Calculated properties

Calculations on a polar-face SiO2/4H-SiC structure with one O atom near the interface replaced by N (0.9 Å into the amorphous SiO2 from interface 1, the Si face (0001) of 4H-SiC against SiO2, site bonded to 2 Si) with HISS (remark: one site in one model; the same calculation in HSE06 missed its lab check) yield a thermodynamic transition level ε(0/-1) relative to the 4H-SiC valence band maximum of 1.48 eV.
With ωB97M-V//r²SCAN+rVV10 with a CCSD(T) cluster correction, we obtain for the reaction N-H* + Sb(OEt)3 → N-Sb(OEt)2* + EtOH (first ligand exchange) on β-phase Si3N4(0001) with surface group densities of 6.0 nm⁻² (NH2) and 6.0 nm⁻² (NH) (1.50 nm² supercell) (remark: not checked against measurements) an adsorption energy before reaction (negative if bound) of -1.05 eV, an energy change on going from the separated reactants to the separated products of -0.37 eV, a reaction energy ΔE, separated reactants → adsorbed products (before desorption) of -0.96 eV and a desorption energy of the gaseous product of 0.59 eV.
Calculations on a single molybdenum adatom at the B-type step edge, with its triangular microfacet, on titanium (0001) with PBEsol (remark: the same calculation in r2SCAN+rVV10 missed its lab check on barriers; the adatom is metastable, as it's lower once it enters or rearranges the surface; it may sink or react before it hops; a lower route may have been missed; the program warned about an electronic state) yield an E_hop for descent over the step (from the upper edge) of 1.892 eV.
With a mean-field microkinetic model on optB88-vdW//rev-vdW-DF2 (worse than guessing on published processes), we obtain for thermal ALD of Mo5Si3 on Si-terminated Mo5Si3(110) from MoF6, then SiH2Cl2 (doses: 10 Pa for 2 s then 100 Pa for 10 s, with 5 s purges) (remark: this model missed its lab check; some by-products' volatility is assumed; saturation is unsure, as dense layers rebuild the surface; no growth of Mo5Si3; that may be false, as this functional puts deposition too far uphill) a net growth per cycle (GPC) of Mo at 100 °C of 0.00 atoms/nm² and a net growth per cycle (GPC) of Si at 100 °C of 0.00 atoms/nm².
Calculations on an O atom (bonded to 3 In; 3.85 Å from the defect) at interstitial H (charge +1; as a hydroxyl; nearest metals Zn at 2.4 Å, Zn at 2.5 Å, In at 2.6 Å, Ga at 2.6 Å and Ga at 2.8 Å) in amorphous In-Ga-Zn oxide (In:Ga:Zn = 4:1:1) with r2SCAN (remark: such values missed their lab check; a learned potential made the glass) yield a NQCC C_Q for ¹⁷O of 5.00 MHz and a quadrupole asymmetry parameter η of 0.25.
With HSE06, we obtain for Al_Ga with added F near the a-HfO2/a-InGaZnO4 interface (depth in a-InGaZnO4 = 2.9 Å, relative to interface 1) (remark: one site in one model; its depth differs with its charge; not checked against measurements) an Eb(F) at EF = EC of a-InGaZnO4 (vs. free F atom, Eb > 0 means bound) of 3.67 eV.
Calculations on one O atom captured by the Nb monovacancy in niobium nitride (Nb4N3) (I4/mmm) (the lowest of the inequivalent Nb sites, O next to 5 Nb, host N displaced off the lattice sites) with r2SCAN yield a minimum O-Nb distance of 2.24 angstrom, an O–vacancy distance (vacancy on the nearest ideal N site) of 0.12 angstrom and an off-centre distance of O from the nearest Nb vacancy site of 2.4 angstrom.
Calculations on an initially clean α-Al2O3(1-102) slab in which 8.2 oxygen atoms per nm² have each been exchanged for 2 F (1.22 nm² supercell) with RPBE//r²SCAN+rVV10 (remark: a rebuilt layer, which a real surface needn't reach) yield a shift of the vacuum level from the unmodified surface, relative to the potential deep in the slab of 2.16 eV.
With optB88-vdW//rev-vdW-DF2, we obtain for the reaction CO* → C* + O* on Si-terminated tetragonal WSi2(112) precovered with 14.5 Si per nm² (supercell area of 1.24 nm²) (remark: the same calculation in rev-vdW-DF2 missed its lab check on clean surfaces' barriers; the surface itself rearranges; the layer rearranges into a lower form than its reference; an adsorbed state may be short-lived; the search may have missed a lower arrangement of the layer) a reverse activation barrier from the separately adsorbed products of 2.63 eV.
Calculations on Ge(111) terminated with 1 ML H (one per top Ge atom) and carrying an extra 3.2 H/nm² (1.25 nm² supercell) with rev-vdW-DF2//r²SCAN+rVV10 (remark: a rebuilt layer, which a real surface needn't reach; r2SCAN+rVV10 missed its lab check on level shifts) yield a shift of the vacuum level from the unmodified surface, relative to the potential deep in the slab of -0.03 eV.
Calculations on Ta on Hf's site in HfZrO4 (Pc) (net spin 1 μB at charge -2 and 0 μB at charge -3) with DD-r²SCAN (remark: one charge is never the lowest (negative U); a lower electronic state was found; such values missed their lab check) yield an E_rel (q = -2, from the q = -3 geometry) of 1.17 eV, a mean number of phonons emitted (Huang–Rhys factor) on relaxing in charge state -2 from the charge -3 geometry of 42, an effective phonon energy at charge -2, -2/-3 configuration coordinate of 23 meV, an E_rel (q = -3, from the q = -2 geometry) of 1.18 eV, a mean number of phonons emitted (Huang–Rhys factor) on relaxing in charge state -3 from the charge -2 geometry of 55 and an effective phonon energy at charge -3, -2/-3 configuration coordinate of 17 meV.
Calculations on a thermal MoI4–NH3–H2 ABC ALD cycle for Mo2N on the Mo/N-terminated (001) face of β-Mo2N (doses: 10 Pa for 2 s then 100 Pa for 10 s then 100 Pa for 10 s, with 5 s purges) with a mean-field microkinetic model on optB88-vdW//rev-vdW-DF2 (worse than guessing on published processes) (remark: this model missed its lab check; the model lacks some of a nitride's states, so a lack of growth may be false; growth from the precursor alone may be false; saturation is unsure, as dense layers rebuild the surface; no growth of Mo2N; that may be false, as this functional puts deposition too far uphill) yield a net growth per cycle (GPC) of Mo at 100 °C of 0.00 atoms/nm², a net growth per cycle (GPC) of N at 100 °C of 0.00 atoms/nm², a net growth per cycle (GPC) of Mo at 200 °C of 0.051 atoms/nm² and a net growth per cycle (GPC) of N at 200 °C of 0.051 atoms/nm².